Calculations on gaseous c-C4H6F2 (name: 1,1-difluorocyclobutane) with binary-encounter-Bethe (BEB) theory on Hartree-Fock orbitals with an ωB97M-V threshold (remark: not checked against measurements) yield a total ionization cross section at an incident electron energy of 100 eV of 10.3 Å², a total ionization cross section at an incident electron energy of 200 eV of 8.83 Å², a total ionization cross section at an incident electron energy of 500 eV of 5.49 Å² and a total ionization cross section at an incident electron energy of 1000 eV of 3.41 Å². Calculations on gaseous HfCl4(SMe2) (name: tetrachloro(dimethyl sulfide)hafnium) with binary-encounter-Bethe (BEB) theory on Hartree-Fock orbitals with an ωB97M-V threshold (remark: not checked against measurements; Hartree-Fock's electronic state may differ from DFT's) yield a total ionization cross section at an incident electron energy of 100 eV of 23.4 Å², a total ionization cross section at an incident electron energy of 200 eV of 18.3 Å², a total ionization cross section at an incident electron energy of 500 eV of 10.6 Å² and a total ionization cross section at an incident electron energy of 1000 eV of 6.36 Å². With binary-encounter-Bethe (BEB) theory on Hartree-Fock orbitals with an ωB97M-V threshold, we obtain for gaseous NEt (name: ethylnitrene) (remark: not checked against measurements) a total ionization cross section at an incident electron energy of 100 eV of 6.87 Å², a total ionization cross section at an incident electron energy of 200 eV of 5.55 Å², a total ionization cross section at an incident electron energy of 500 eV of 3.30 Å² and a total ionization cross section at an incident electron energy of 1000 eV of 2.01 Å². Calculations on gaseous GaClBr2 (name: dibromochlorogallium) with binary-encounter-Bethe (BEB) theory on Hartree-Fock orbitals with an ωB97M-V threshold (remark: not checked against measurements) yield a total ionization cross section at an incident electron energy of 100 eV of 12.3 Å², a total ionization cross section at an incident electron energy of 200 eV of 9.57 Å², a total ionization cross section at an incident electron energy of 500 eV of 5.63 Å² and a total ionization cross section at an incident electron energy of 1000 eV of 3.45 Å². Calculations on gaseous SiF2I2 (name: difluorodiiodosilane) with binary-encounter-Bethe (BEB) theory on Hartree-Fock orbitals with an ωB97M-V threshold (remark: not checked against measurements) yield a total ionization cross section at an incident electron energy of 100 eV of 12.6 Å², a total ionization cross section at an incident electron energy of 200 eV of 9.84 Å², a total ionization cross section at an incident electron energy of 500 eV of 5.75 Å² and a total ionization cross section at an incident electron energy of 1000 eV of 3.48 Å². Calculations on gaseous TaCl5(NMe3) (name: pentachloro(trimethylamine)tantalum) with binary-encounter-Bethe (BEB) theory on Hartree-Fock orbitals with an ωB97M-V threshold (remark: not checked against measurements; Hartree-Fock's electronic state may differ from DFT's) yield a total ionization cross section at an incident electron energy of 100 eV of 27.6 Å², a total ionization cross section at an incident electron energy of 200 eV of 21.8 Å², a total ionization cross section at an incident electron energy of 500 eV of 12.7 Å² and a total ionization cross section at an incident electron energy of 1000 eV of 7.69 Å². Calculations on gaseous POBr (name: bromooxophosphorus) with binary-encounter-Bethe (BEB) theory on Hartree-Fock orbitals with an ωB97M-V threshold (remark: not checked against measurements) yield a total ionization cross section at an incident electron energy of 100 eV of 7.60 Å², a total ionization cross section at an incident electron energy of 200 eV of 5.97 Å², a total ionization cross section at an incident electron energy of 500 eV of 3.48 Å² and a total ionization cross section at an incident electron energy of 1000 eV of 2.10 Å². Calculations on gaseous TiCl3(OH) (name: trichloro(hydroxo)titanium) with binary-encounter-Bethe (BEB) theory on Hartree-Fock orbitals with an ωB97M-V threshold (remark: not checked against measurements; Hartree-Fock's electronic state may differ from DFT's) yield a total ionization cross section at an incident electron energy of 100 eV of 13.0 Å², a total ionization cross section at an incident electron energy of 200 eV of 10.5 Å², a total ionization cross section at an incident electron energy of 500 eV of 6.20 Å² and a total ionization cross section at an incident electron energy of 1000 eV of 3.78 Å². With binary-encounter-Bethe (BEB) theory on Hartree-Fock orbitals with an ωB97M-V threshold, we obtain for gaseous CuCl2 (name: copper dichloride) (remark: not checked against measurements; Hartree-Fock's electronic state may differ from DFT's) a total ionization cross section at an incident electron energy of 100 eV of 8.84 Å², a total ionization cross section at an incident electron energy of 200 eV of 7.15 Å², a total ionization cross section at an incident electron energy of 500 eV of 4.39 Å² and a total ionization cross section at an incident electron energy of 1000 eV of 2.74 Å². Calculations on gaseous Si(OH)2(OEt)2 (name: diethoxydihydroxysilane) with binary-encounter-Bethe (BEB) theory on Hartree-Fock orbitals with an ωB97M-V threshold (remark: not checked against measurements) yield a total ionization cross section at an incident electron energy of 100 eV of 18.7 Å², a total ionization cross section at an incident electron energy of 200 eV of 15.6 Å², a total ionization cross section at an incident electron energy of 500 eV of 9.50 Å² and a total ionization cross section at an incident electron energy of 1000 eV of 5.84 Å². Calculations on gaseous BH3(SMe2) (name: (dimethyl sulfide)trihydridoboron) with binary-encounter-Bethe (BEB) theory on Hartree-Fock orbitals with an ωB97M-V threshold (remark: not checked against measurements) yield a total ionization cross section at an incident electron energy of 100 eV of 11.7 Å², a total ionization cross section at an incident electron energy of 200 eV of 9.06 Å², a total ionization cross section at an incident electron energy of 500 eV of 5.19 Å² and a total ionization cross section at an incident electron energy of 1000 eV of 3.12 Å². Calculations on gaseous WO2Cl2 (name: dichlorodioxotungsten) with binary-encounter-Bethe (BEB) theory on Hartree-Fock orbitals with an ωB97M-V threshold (remark: not checked against measurements; Hartree-Fock's electronic state may differ from DFT's) yield a total ionization cross section at an incident electron energy of 100 eV of 11.6 Å², a total ionization cross section at an incident electron energy of 200 eV of 9.58 Å², a total ionization cross section at an incident electron energy of 500 eV of 5.82 Å² and a total ionization cross section at an incident electron energy of 1000 eV of 3.58 Å². Calculations on gaseous HNCO (name: isocyanic acid) with binary-encounter-Bethe (BEB) theory on Hartree-Fock orbitals with an ωB97M-V threshold (remark: not checked against measurements) yield a total ionization cross section at an incident electron energy of 100 eV of 4.53 Å², a total ionization cross section at an incident electron energy of 200 eV of 3.89 Å², a total ionization cross section at an incident electron energy of 500 eV of 2.43 Å² and a total ionization cross section at an incident electron energy of 1000 eV of 1.51 Å². With binary-encounter-Bethe (BEB) theory on Hartree-Fock orbitals with an ωB97M-V threshold, we obtain for gaseous ZnEtCl (name: chloro(ethyl)zinc) (remark: not checked against measurements) a total ionization cross section at an incident electron energy of 100 eV of 11.0 Å², a total ionization cross section at an incident electron energy of 200 eV of 8.97 Å², a total ionization cross section at an incident electron energy of 500 eV of 5.51 Å² and a total ionization cross section at an incident electron energy of 1000 eV of 3.45 Å². Calculations on gaseous ZnCl2(thf) (name: dichloro(tetrahydrofuran)zinc) with binary-encounter-Bethe (BEB) theory on Hartree-Fock orbitals with an ωB97M-V threshold (remark: not checked against measurements) yield a total ionization cross section at an incident electron energy of 100 eV of 19.1 Å², a total ionization cross section at an incident electron energy of 200 eV of 15.6 Å², a total ionization cross section at an incident electron energy of 500 eV of 9.50 Å² and a total ionization cross section at an incident electron energy of 1000 eV of 5.89 Å². With binary-encounter-Bethe (BEB) theory on Hartree-Fock orbitals with an ωB97M-V threshold, we obtain for gaseous CH2FBr (name: bromofluoromethane) (remark: not checked against measurements) a total ionization cross section at an incident electron energy of 100 eV of 6.95 Å², a total ionization cross section at an incident electron energy of 200 eV of 5.62 Å², a total ionization cross section at an incident electron energy of 500 eV of 3.37 Å² and a total ionization cross section at an incident electron energy of 1000 eV of 2.06 Å². With binary-encounter-Bethe (BEB) theory on Hartree-Fock orbitals with an ωB97M-V threshold, we obtain for gaseous As(CF3)2 (name: bis(trifluoromethyl)arsenic) (remark: not checked against measurements) a total ionization cross section at an incident electron energy of 100 eV of 11.0 Å², a total ionization cross section at an incident electron energy of 200 eV of 10.0 Å², a total ionization cross section at an incident electron energy of 500 eV of 6.63 Å² and a total ionization cross section at an incident electron energy of 1000 eV of 4.22 Å². With binary-encounter-Bethe (BEB) theory on Hartree-Fock orbitals with an ωB97M-V threshold, we obtain for gaseous WCl5(OH) (name: pentachloro(hydroxo)tungsten) (remark: not checked against measurements; Hartree-Fock's electronic state may differ from DFT's) a total ionization cross section at an incident electron energy of 100 eV of 19.5 Å², a total ionization cross section at an incident electron energy of 200 eV of 15.5 Å², a total ionization cross section at an incident electron energy of 500 eV of 9.10 Å² and a total ionization cross section at an incident electron energy of 1000 eV of 5.51 Å². Calculations on gaseous MgFCl (name: chlorofluoromagnesium) with binary-encounter-Bethe (BEB) theory on Hartree-Fock orbitals with an ωB97M-V threshold (remark: not checked against measurements) yield a total ionization cross section at an incident electron energy of 100 eV of 6.28 Å², a total ionization cross section at an incident electron energy of 200 eV of 5.02 Å², a total ionization cross section at an incident electron energy of 500 eV of 2.99 Å² and a total ionization cross section at an incident electron energy of 1000 eV of 1.82 Å². With binary-encounter-Bethe (BEB) theory on Hartree-Fock orbitals with an ωB97M-V threshold, we obtain for gaseous AsO2H (name: hydridodioxoarsenic) (remark: not checked against measurements) a total ionization cross section at an incident electron energy of 100 eV of 5.91 Å², a total ionization cross section at an incident electron energy of 200 eV of 4.98 Å², a total ionization cross section at an incident electron energy of 500 eV of 3.06 Å² and a total ionization cross section at an incident electron energy of 1000 eV of 1.89 Å². Calculations on gaseous NbF5(AsH3) (name: (arsine)pentafluoroniobium) with binary-encounter-Bethe (BEB) theory on Hartree-Fock orbitals with an ωB97M-V threshold (remark: not checked against measurements; Hartree-Fock's electronic state may differ from DFT's) yield a total ionization cross section at an incident electron energy of 100 eV of 11.8 Å², a total ionization cross section at an incident electron energy of 200 eV of 10.5 Å², a total ionization cross section at an incident electron energy of 500 eV of 6.81 Å² and a total ionization cross section at an incident electron energy of 1000 eV of 4.30 Å². With binary-encounter-Bethe (BEB) theory on Hartree-Fock orbitals with an ωB97M-V threshold, we obtain for gaseous AlH2Br (name: bromodihydridoaluminium) (remark: not checked against measurements) a total ionization cross section at an incident electron energy of 100 eV of 7.21 Å², a total ionization cross section at an incident electron energy of 200 eV of 5.28 Å², a total ionization cross section at an incident electron energy of 500 eV of 2.90 Å² and a total ionization cross section at an incident electron energy of 1000 eV of 1.71 Å². Calculations on gaseous ZrF4(C2H4) (name: (ethylene)tetrafluorozirconium) with binary-encounter-Bethe (BEB) theory on Hartree-Fock orbitals with an ωB97M-V threshold (remark: not checked against measurements; Hartree-Fock's electronic state may differ from DFT's) yield a total ionization cross section at an incident electron energy of 100 eV of 11.3 Å², a total ionization cross section at an incident electron energy of 200 eV of 10.1 Å², a total ionization cross section at an incident electron energy of 500 eV of 6.53 Å² and a total ionization cross section at an incident electron energy of 1000 eV of 4.13 Å². With binary-encounter-Bethe (BEB) theory on Hartree-Fock orbitals with an ωB97M-V threshold, we obtain for gaseous PbH4 (name: lead tetrahydride) (remark: not checked against measurements; too low, as an outer core shell is left out) a total ionization cross section at an incident electron energy of 100 eV of 5.72 Å², a total ionization cross section at an incident electron energy of 200 eV of 4.07 Å², a total ionization cross section at an incident electron energy of 500 eV of 2.19 Å² and a total ionization cross section at an incident electron energy of 1000 eV of 1.28 Å². With binary-encounter-Bethe (BEB) theory on Hartree-Fock orbitals with an ωB97M-V threshold, we obtain for gaseous hfac (name: the neutral radical of the hexafluoroacetylacetonato ligand) (remark: not checked against measurements) a total ionization cross section at an incident electron energy of 100 eV of 14.5 Å², a total ionization cross section at an incident electron energy of 200 eV of 13.4 Å², a total ionization cross section at an incident electron energy of 500 eV of 8.91 Å² and a total ionization cross section at an incident electron energy of 1000 eV of 5.69 Å². Calculations on gaseous C4H2 (name: butadiyne) with binary-encounter-Bethe (BEB) theory on Hartree-Fock orbitals with an ωB97M-V threshold (remark: not checked against measurements) yield a total ionization cross section at an incident electron energy of 100 eV of 7.65 Å², a total ionization cross section at an incident electron energy of 200 eV of 6.02 Å², a total ionization cross section at an incident electron energy of 500 eV of 3.51 Å² and a total ionization cross section at an incident electron energy of 1000 eV of 2.13 Å². Calculations on gaseous PtOBr (name: bromooxoplatinum) with binary-encounter-Bethe (BEB) theory on Hartree-Fock orbitals with an ωB97M-V threshold (remark: not checked against measurements; its ionization threshold is unsure; Hartree-Fock's electronic state may differ from DFT's; a ground state's spin is unsure; spin-contaminated) yield a total ionization cross section at an incident electron energy of 100 eV of 9.90 Å², a total ionization cross section at an incident electron energy of 200 eV of 8.05 Å², a total ionization cross section at an incident electron energy of 500 eV of 4.84 Å² and a total ionization cross section at an incident electron energy of 1000 eV of 2.97 Å². Calculations on gaseous GeOCl (name: chlorooxogermanium) with binary-encounter-Bethe (BEB) theory on Hartree-Fock orbitals with an ωB97M-V threshold (remark: not checked against measurements; its ionization threshold is unsure) yield a total ionization cross section at an incident electron energy of 100 eV of 6.96 Å², a total ionization cross section at an incident electron energy of 200 eV of 5.49 Å², a total ionization cross section at an incident electron energy of 500 eV of 3.21 Å² and a total ionization cross section at an incident electron energy of 1000 eV of 1.94 Å². Calculations on gaseous Si2Cl6 (name: hexachlorodisilane (HCDS)) with binary-encounter-Bethe (BEB) theory on Hartree-Fock orbitals with an ωB97M-V threshold (remark: not checked against measurements) yield a total ionization cross section at an incident electron energy of 100 eV of 21.4 Å², a total ionization cross section at an incident electron energy of 200 eV of 16.6 Å², a total ionization cross section at an incident electron energy of 500 eV of 9.49 Å² and a total ionization cross section at an incident electron energy of 1000 eV of 5.69 Å². With binary-encounter-Bethe (BEB) theory on Hartree-Fock orbitals with an ωB97M-V threshold, we obtain for gaseous c-C3H6 (name: cyclopropane) (remark: not checked against measurements) a total ionization cross section at an incident electron energy of 100 eV of 7.63 Å², a total ionization cross section at an incident electron energy of 200 eV of 6.02 Å², a total ionization cross section at an incident electron energy of 500 eV of 3.51 Å² and a total ionization cross section at an incident electron energy of 1000 eV of 2.12 Å². With binary-encounter-Bethe (BEB) theory on Hartree-Fock orbitals with an ωB97M-V threshold, we obtain for gaseous GeOF (name: fluorooxogermanium) (remark: not checked against measurements; its ionization threshold is unsure) a total ionization cross section at an incident electron energy of 100 eV of 4.85 Å², a total ionization cross section at an incident electron energy of 200 eV of 4.16 Å², a total ionization cross section at an incident electron energy of 500 eV of 2.61 Å² and a total ionization cross section at an incident electron energy of 1000 eV of 1.62 Å². With binary-encounter-Bethe (BEB) theory on Hartree-Fock orbitals with an ωB97M-V threshold, we obtain for gaseous NbO(OMe)3 (name: trimethoxooxoniobium) (remark: not checked against measurements; Hartree-Fock's electronic state may differ from DFT's) a total ionization cross section at an incident electron energy of 100 eV of 17.4 Å², a total ionization cross section at an incident electron energy of 200 eV of 14.6 Å², a total ionization cross section at an incident electron energy of 500 eV of 9.01 Å² and a total ionization cross section at an incident electron energy of 1000 eV of 5.56 Å².